{"compound": "vacancy-ordered double perovskite Br6Rb2Se", "space_group": "Fm-3m, no. 225", "method": "HSE06", "a-axis length [Å]": 10.76, "ρ [g/cm³]": 3.893, "mean nearest-neighbour (NN) spacing [Å]": 2.840, "d_min(Rb–first shell) [Å]": 3.805, "maximum first-shell bond length around rubidium [Å]": 3.805}